DFT results

compound; symmetry; theory; mean longitudinal polar phonon [meV]
Ca2Mg2As3; C2/m; DFT (r2SCAN); 28
MgP4; P21/c; DFT (r2SCAN); 29
Mg2CdSe3; Cc; r2SCAN+rVV10 and r2SCAN; 33
tetragonal CdP2Si; I-42d; DFT (r2SCAN); 41
monoclinic F4KSc; C2/m; DFT (r2SCAN); 46
orthorhombic CaO3Si; Imma; DFT (r2SCAN); 95
monoclinic CaSe2Te2Y2; P2/m; r2SCAN+rVV10 and r2SCAN; 27
monoclinic OsSbTe; P21/c; DFT (r2SCAN); 26
cubic AlHfIrMg; F-43m; DFT (r2SCAN); 27
Ho3CuSiS7; P63; DFT (r2SCAN); 31
monoclinic IrSeSn; P21/c; DFT (r2SCAN); 24
stannite Ag2CdS4Sn; -; r2SCAN+rVV10 and r2SCAN; 32